Simulation summary

formula & symmetry & case & method & remark & initial-state Zr 3d binding-energy shift from the perfect crystal (one atom 3.1 Å from the defect's centre) [eV] & initial-state Zr 3d binding-energy shift from the perfect crystal (one atom 3.5 Å from the defect's centre) [eV] & initial-state Zr 3d binding-energy shift from the perfect crystal (one atom 4.3 Å from the defect's centre) [eV] \\
\hline
monoclinic ZrO2 & P21/c & Cl on O's site next to Sc on Zr's site, charge 0, on the O site with 3 Zr at 2.05 to 2.16 Å & r2SCAN & such values missed their lab check, which had only other elements & 0.16 & 0.07 & -0.07 \\